DFT results

[GAM] Y2Cu3AlGa (space group Cm): D(E) averaged from about 0.4 eV below to about 0.4 eV above EF = 0.590 states/eV per atom, mixing enthalpy with respect to C2/m Y2Cu3Ga2 and C2/m Y2Cu3Al2 = 1.720 meV atom⁻¹
[PBEsol] Mg3Y3PtCuAl (space group P3), neutral platinum self-interstitial, calculated in a cell of 27 atoms: D(E) averaged from about 0.4 eV below to about 0.4 eV above EF = 0.654 states/eV per atom
[HSE12s] V6MnIn (space group Pm-3), neutral manganese vacancy, calculated in a cell of 32 atoms: D(E) averaged from about 0.4 eV below to about 0.4 eV above EF = 0.782 states/eV per atom
[HSE12s] Sc2CuSe4 (space group I41/amd), chlorine-for-selenium substitution, 1 out of 16: D(E) averaged from about 0.4 eV below to about 0.4 eV above EF = 0.337 states/eV per atom